First-principles data

When TlPuO₅As (space group C2/c) is calculated with r²SCAN, the effective mass of electrons is 4.40 m₀.

We ran r2SCAN+rVV10 shifted to the HSE06 gap on C₁₁H₁₉NO (space group P1̄) and found that its refractive index in the long-wavelength limit is 1.66, its high-frequency dielectric constant is 2.75, its index of refraction at 589 nm is 1.69, its Δn(λ → ∞) is 0.265, its birefringence at 589 nm is 0.328 and its reciprocal dispersive power is 22.

When Rb2SrNpO4 (space group P2/m) is calculated with r²SCAN, the b-axis hole effective mass is 4.0 m₀ and the hole effective mass mh* at 11° to the [101̄] axis is 34 m₀.

We ran r²SCAN on CePa8 (space group I4/mmm) and found that its average volume of cerium atoms by Bader partitioning is 21.6 Å³ and its average volume of protactinium atoms by Bader partitioning is 25.7 Å³.

We ran r²SCAN on TcUK₂O₆ (space group Fm3̄m) and found that its modulus of the Tc atomic spin moment with SO coupling is 1.57 Bohr magnetons.

When SnCsBrCl₂ (space group I4/mcm) is calculated with r2SCAN+rVV10, the main component Vzz of the EFG tensor at Cs is -3.10 ×10²¹ V/m², the quadrupole asymmetry parameter for cesium is 0.00, the magnitude of CQ(Cs) is 0.257 MHz, the maximum cesium nuclear quadrupole resonance (NQR) frequency is 0.055 MHz, the main component Vzz of the EFG tensor at Sn is -1.47 ×10²¹ V/m² and the quadrupole asymmetry parameter for tin is 0.00.

We ran r²SCAN on CaNa₂P₂O₇ (space group P1̄) and found that its effective mass of electrons at an angle of 25° to [110] is 0.55 m₀ and its conduction-band effective mass normal to that direction is 0.54 m₀.

When Ni₂HfLaSi₂ (space group P3̄m1) is calculated with r²SCAN, the imaginary part of the dielectric constant due to interband transitions at 3 eV is 13 and the imaginary part of the dielectric constant due to interband transitions at 5 eV is 9.3.

We ran r2SCAN+rVV10 on BeCeCsSe₄ (space group P2₁/m) and found that its average volume of cesium atoms by Bader partitioning is 38.1 Å³, its average volume of cerium atoms by Bader partitioning is 19.1 Å³, its average volume of beryllium atoms by Bader partitioning is 2.4 Å³ and its average volume of selenium atoms by Bader partitioning is 33.5 Å³.

We ran r²SCAN on TaTiB₂ (space group Amm2) and found that its magnitude of CQ(Ta) is 678 MHz and its maximum tantalum nuclear quadrupole resonance (NQR) frequency is 131 MHz.

When Sr₂AtO₆H (space group P1) is calculated with r2SCAN + spin-orbit coupling, the r2SCAN band gap with spin-orbit coupling is 1.85 eV.

We ran r²SCAN on Rh₄WTi₅ (space group P4/mmm) and found that its real permittivity ε′ at 633 nm is 0.10 and its imaginary dielectric function ε2(633 nm) is 20.

When La6Ga11NbO28 (space group C2) is calculated with r²SCAN, the effective mass of electrons is 5.40 m₀.

When Na4Zr3S8 (space group R-3m) is calculated with r²SCAN, the ab-plane effective electron mass is 0.63 m₀ and the electron effective mass along [001] is 3.9 m₀.

We ran r²SCAN on K2NiF4-type TiSr₂O₄ and found that its Bader partial charge averaged over Sr sites is 1.59 e, its Bader partial charge averaged over Ti sites is 2.32 e and its Bader partial charge averaged over O sites is -1.38 e.

When InZn₂Ti (space group P4/mmm) is calculated with r²SCAN, the Ti-3d N(EF) per eV per Ti atom is 1.26, the Zn-3d N(EF) per eV per Zn atom is 0.010, the In-5s N(EF) per eV per In atom is 0.006 and the In-5p N(EF) per eV per In atom is 0.15.

When NaPt2S3 (space group P63mc) is calculated with r²SCAN, the electron occupation of the 5d subshell per platinum atom is 8.6, the occupied Pt 5d band centre relative to the VBM is -2.75 eV, the electron occupation of the 3p subshell per sulfur atom is 4.5 and the occupied S 3p band centre relative to the VBM is -3.32 eV.

When Pd₄HfScSi₂ (space group Amm2) is calculated with r²SCAN, the NN Pd–Si separation is 2.44 Å, the NN Hf–Si separation is 2.76 Å and the NN Sc–Si separation is 2.77 Å.

We ran r²SCAN on PbCa₄S₅ (space group C2/m) and found that its formation energy from the elements is -2.09 eV per atom.

We ran r²SCAN on KLi4Ag3Cl12 (space group Im-3) and found that its average spin moment per Ag atom including induced moments is 0.66 Bohr magnetons.

When Mg12RuZn6 (space group R-3) is calculated with r²SCAN, the formation energy from the elements is -0.07 eV per atom.

We ran r²SCAN on Ni2Be4Si (space group P63mc) and found that its CIE L* is 80, its color coordinate a* is -2, its b* (CIELAB color) is 5 and its C* value in CIELAB color space is 5.

When Nb₄SnBa₆O₁₈ (space group R3̄m) is calculated with r²SCAN, the K0 is 127 GPa.

We ran r2SCAN+rVV10 on MgCa₅Cl₁₂ (space group C2/m) and found that its NN Mg–Cl separation is 2.54 Å and its NN Ca–Cl separation is 2.71 Å.

When PdN₂F₂ (space group C2/m) is calculated with r2SCAN+rVV10 shifted to the HSE06 gap, the 589 nm refractive index for polarization 30° off the c-axis is 1.53, the refractive index nb at 589 nm is 1.67 and the real part of the refractive index at 589 nm with the electric field 30° off the a axis is 1.76.

When YPbCsO₃ (space group P2₁/m) is calculated with HSE06, the computed minimum direct band gap is 3.73 eV, the computed band gap with SOC is 3.64 eV and the computed SOC-corrected minimum direct gap is 3.64 eV.

When Ag4I2BrCl (space group I-42m) is calculated with r2SCAN+rVV10, the main component Vzz of the EFG tensor at Br is -16.8 ×10²¹ V/m², the quadrupole asymmetry parameter for bromine is 0.00, the magnitude of CQ(Br) is 125 MHz, the maximum bromine nuclear quadrupole resonance (NQR) frequency is 62.6 MHz, the main component Vzz of the EFG tensor at Cl is -7.60 ×10²¹ V/m² and the quadrupole asymmetry parameter for chlorine is 0.00.

When RhAgK₂Cl₆ (space group P3̄m1) is calculated with r2SCAN+rVV10 shifted to the HSE06 gap, the refractive index for 589 nm light polarised normal to the c axis is 1.89 and the index of refraction for c-polarized light (589 nm) is 1.92.

We ran r²SCAN on Sn₂IrRuSr (space group P4/nmm) and found that its formation energy from the elements is -0.39 eV per atom.

We ran r²SCAN on In₂Pd₂Ti₃ (space group R3̄m) and found that its absorption cross section per unit volume of a small sphere in water from 400 to 700 nm is 14 μm²/μm³ and its absorption cross section per unit volume of a small sphere in water from 700 to 1350 nm is 4.9 μm²/μm³.

We ran r2SCAN+rVV10 on TlCsSe₄ (space group Cm) and found that its effective mass of electrons is 0.18 m₀.

When Pt4AlSi3 (space group Pm) is calculated with r²SCAN, the shear modulus G is 79.8 GPa, the elastic modulus (E) is 210 GPa, the Poisson ratio is 0.31, the crystal density is 12.2 g/cm^3, the B is 188 GPa and the universal anisotropy index A^U is 0.47.